DFT results

single Co adatom on the Rh(110) surface
functional: transition-state theory on RPBE with PBEsol's prefactor
remark: the same calculation in r2SCAN+rVV10 missed its lab check on barriers; the prefactor is assumed, and may be tenfold off
rate per path of exchange with a surface atom (25 °C): 2.4 s⁻¹
rate per path of exchange with a surface atom (100 °C): 600 s⁻¹
rate per path of exchange with a surface atom (250 °C): 330000 s⁻¹
rate per path of exchange with a surface atom (400 °C): 1.1e+07 s⁻¹

RuAl (CsCl prototype), Σ3 (111)[1-10] symmetric tilt grain boundary, Mo on Ru site, one solute atom per 0.62 nm²
functional: PBEsol
remark: not checked against measurements
segregation energy from a substitutional site in bulk RuAl (negative if bound) (most stable site): -0.77 eV

ligand-exchange pathway from Ta(CH3O)5 + Si2H6 to TaH(CH3O)4 + CH3OSiH2SiH3 in the gas phase
functional: ωB97X-D3(BJ)
activation entropy at 298 K and 1 bar (from separated reactants, singlet path): -187.5 J/(mol K)
zero-point contribution to the activation enthalpy (from separated reactants, singlet path): 7.6 kJ/mol

indium gallium oxide (amorphous, 2 In per 1 Ga), O atom (bonded to 2 In and 1 Ga; 3.53 Å from the defect) at interstitial H (charge -1; as H on metal; nearest metals Ga at 1.7 Å, In at 1.9 Å, Ga at 3.0 Å, In at 3.2 Å and In at 3.4 Å)
functional: r²SCAN
remark: such values missed their lab check; a learned potential made the glass; the structure isn't a minimum in HSE06; usually not the lowest form at this charge
quadrupole coupling C_Q of ¹⁷O: 4.64 MHz
field-gradient asymmetry η: 0.43

bilayer of BiTeBr (Br-Bi-Te from the bottom) on BiTeBr (Te-Bi-Br from the bottom) in AbC AbC stacking, sites lettered from the bottom, anions in capitals
functional: optB86b-vdW
remark: not checked against measurements
calculated band gap: 1.6 eV

hydroxylated monoclinic ZrO2(001) (bridging OH density 7.5 nm⁻²), band of the Hf-Cl stretch of Cl bonded to Hf (2 modes per cell) at the reacting site after the step O-H* + HfCl4 → O-HfCl3* + HCl, 1.1 nm² cell
functional: PBEsol
remark: not checked against measurements; the product may have lower forms; less sure, as it couples to atoms that were held
infrared intensity (per cell, field normal to the surface): 21 km/mol

wurtzite AlN alloyed with Sr and Ti at 4.17% and 4.17% of the cation sites, respectively, stress-free, one quasi-random Al44Sr2Ti2N48 cell, lowest unconstrained path found for polarization reversal in 48 formula units
functional: r²SCAN
remark: not checked against measurements
switching barrier: 77.8 meV per formula unit

elementary step H2* → 2 H* on the Si-terminated (112) surface of tetragonal WSi2 bearing 8.0 preadsorbed Cl per nm², 1.24 nm² cell
functional: r2SCAN+rVV10//rev-vdW-DF2
remark: the same calculation in rev-vdW-DF2 missed its lab check on clean surfaces' barriers; the layer has a lower arrangement that the search missed; the surface itself rearranges; may include a further rebuilding of the surface; the saddle is mainly another motion than the bond's breaking
energy of the transition state relative to the gas-phase reactant: 0.52 eV

the aqueous cleavage of the Si-O bond of Si(C6H5)(OH)2-OSiH3 (a cluster model of a low-k film or a silane's monolayer) by water, 3 further explicit waters, in pure water, associative path
functional: r2SCAN-D4/SMD//B3LYP-D4
remark: this method missed its lab check; in ωB97M-V/SMD it lies below a neighboring minimum, so is no barrier from that side
Gibbs energy of the third transition state relative to the separated reactants (Si-O breaks and H transfer, 25 °C): 70.3 kJ/mol

HF-covered rutile GeO2(110) (3.7 HF/nm², initially bare), 1.07 nm² cell
functional: r2SCAN+rVV10
remark: sensitive to the slab's thickness
mean Bader charge before the modification (surface Ge bonded to 1 F of the added atoms): 2.53 e
mean Bader charge after the modification (surface Ge bonded to 1 F of the added atoms): 2.62 e
mean length of the intact back bonds to O before the modification (surface Ge bonded to 1 F of the added atoms): 1.852 Å
mean length of the intact back bonds to O after the modification (surface Ge bonded to 1 F of the added atoms): 1.903 Å

rock-salt MgO with 1 Li for Mg and 1 F for O in 16 formula units, lowest arrangement found, stress-free, space group I4mm, pseudocubic axes a ≤ b ≤ c
functional: r2SCAN+rVV10
remark: this method missed its lab check
soft-mode frequency along a: 422 cm-1
soft-mode frequency along b: 385 cm-1
soft-mode frequency along c: 385 cm-1
soft-mode share of the ionic permittivity along a: 0.44
soft-mode share of the ionic permittivity along b: 0.12
soft-mode share of the ionic permittivity along c: 0.12

CoSi2, large monolayer island on the (111) surface, fluorite structure, unreconstructed, Wulff shape at 0 K from the A step (close-packed, with a square microfacet), the B step (close-packed, with a triangular microfacet) and the open step along [11-2]
functional: r2SCAN+rVV10 on rescaled PBEsol geometries
remark: this method missed its lab check
ratio of the island's greatest width to its least: 1.05
share of the island's perimeter (taken by the A step): 11 %
share of the island's perimeter (taken by the B step): 49 %
share of the island's perimeter (taken by the open step along [11-2]): 41 %

amorphous SiOCN (hydrogen content 11 at.%, cell composition Si40O40N18C10H14), reaction Si-N + H2S → Si-SH + H-N of one molecule with one Si-N bond, at one 1.74 Å bond picked for a low transition state, with the attacked Si bonded to 1 O, 1 N and 2 C, and the leaving N to 1 H and 2 Si at angles of 113° and 121° to the bond
functional: r2SCAN+rVV10
remark: the glass is a bond-switching model
zero-point correction to the energy of the molecule beside the bond before it reacts (relative to the free gas and the empty glass): 0.08 eV

beta-gallium oxide, aluminum–lithium defect pair (Al_{Ga}–Li_{Ga}), charge 0, spin 1, on the Ga site with 4 O at a mean 1.84 Å and the Ga site with 6 O at a mean 2.00 Å, about C1 symmetry, nucleus: Li with 4 O at 1.84 to 1.98 Å, part of the defect, 1.96 Å from the atom with the most spin
functional: HSE06
isotropic ⁷Li hyperfine coupling a: -3.07 MHz
axial ⁷Li hyperfine coupling b (A∥ = a + 2b): -1.16 MHz
quadrupole coupling eQVzz/h of ⁷Li: 0.28 MHz
field-gradient asymmetry η: 0.56
net spin on the atom (in its Voronoi cell): -0.008 electrons
net s spin on the atom (in its PAW sphere): -0.001 electrons

the reaction Hf(N(CH3)2)3(NH)* + H* → Hf(N(CH3)2)2(NH)* + HN(CH3)2* on Hf/N-terminated HfN(100)
functional: harmonic transition-state theory on RPBE//rev-vdW-DF2
remark: a much lower path may exist
log10 of the forward rate constant in s⁻¹ (200 °C, per site at unit coverages): -11.3
log10 of the forward rate constant in s⁻¹ (300 °C, per site at unit coverages): -7.0
log10 of the forward rate constant in s⁻¹ (400 °C, per site at unit coverages): -4.0
log10 of the backward rate constant in s⁻¹ (300 °C, per site at unit coverages): 5.9

cubic gold [No. 225], free-standing 1.19 nm thick (111) film, 5 atomic layers, with 6.8 H atoms/nm² adsorbed in an ordered layer on the top face, 300 K, current along [10-1]
functional: PBEsol + non-self-consistent spin-orbit coupling on rescaled r2SCAN geometries
remark: not checked against measurements
ballistic conductance per width (Fermi level shifted by -0.2 eV): 10.3 G₀/nm
ballistic conductance per width (Fermi level shifted by -0.1 eV): 9.94 G₀/nm
ballistic conductance per width (Fermi level shifted by +0.1 eV): 10.7 G₀/nm
ballistic conductance per width (Fermi level shifted by +0.2 eV): 11.2 G₀/nm